DFT results

According to SevenNet-0+D3(BJ) (machine-learned potential), tetragonal YSc2AlN4 (I-4m2) has a lowest optical phonon at the zone centre (negative if imaginary) of -190.0 cm⁻¹. According to DFT-HSE06, a two-dimensional structure of CdSe (cadmium(II) selenide) has a computed smallest direct gap of 2.354 eV. At the rSCAN level, CoNi2Cu (Cmmm) shows a density of states within about 0.2 eV of the Fermi level of 0.799 states/eV per atom, a mean Fermi velocity of 3.426 10⁵ m/s, a spin polarisation near the Fermi level of -62.66 % and a largest spin moment on one atom of 1.936 μB. According to LAK, orthorhombic InNbO2S2 (Cmmm) (remark: doubtful: it includes the strain energy of another functional's geometry) has an energy of formation of -1.59 eV/atom.